First-principles data

## zinc-blende ZnSe (space group F-43m, no. 216)
an independent-particle absorption spectrum (r2SCAN+rVV10, shifted to G0W0's gap) results
V-number: 13.2
threshold energy hν for an absorption coefficient of 1 per micron: 2.84 eV
IPA birefringence Δn(0) in the static limit: 0.000
difference in optical absorption threshold between polarizations: 0.00 eV
static refractive index in the independent-particle approximation: 2.41
ion-clamped dielectric constant within the independent-particle approximation (IPA): 5.83
experiment: refractive index = 2.4 (mean value), electronic permittivity = 5.75 (286 K)